{"compound": "adsorbed N atom on the Rh(100) surface", "system": "6 N adatoms per cell (10.4 nm⁻²), the most weakly bound one in its preferred site while the rest remain adsorbed", "method": "rev-vdW-DF2", "remark": "metastable, as a structure with two adatoms bonded lies lower", "vibrational frequency of N in the fixed host (lowest of three modes) [cm⁻¹]": 445, "vibrational frequency of N in the fixed host (middle of three modes) [cm⁻¹]": 523, "vibrational frequency of N in the fixed host (highest of three modes) [cm⁻¹]": 532}